Calculated properties

At the r2SCAN level, Ta diffusion along the (21-31) twin boundary in hcp Ru (remark: this method missed its lab check) shows a relative energy of substitutional Ta, referenced to the most stable Ta state there of 0.00 eV, an energy of substitutional Ta paired with an Ru-site vacancy, relative to the lowest-energy Ta state there of 1.05 eV and an energy of interstitial or interstitialcy Ta above the most favourable Ta configuration there of 1.59 eV. At the RPBE level, Ta diffusion along the coincidence interface of Cu(111) with Si-terminated 3C-SiC(111) (matched at 13:9 surface cells, rotated by 13.9°, SiC strained by -1.4% and -1.4%) (remark: the same calculation in r2SCAN missed its lab check; an idealized interface) shows a relative energy of substitutional Ta, referenced to the most stable Ta state there of 0.00 eV and an energy of substitutional Ta paired with an Cu-site vacancy, relative to the lowest-energy Ta state there of 0.82 eV.